At the r2SCAN with HSE06 band edges level, a substitutional Li impurity at the Cd site (LiCd) in Cu2CdGeSe2S2 (space group #5) shows an acceptor level (0/−) above Ev of 0.05 eV and an acceptor level (0/−) below Ec of 1.15 eV.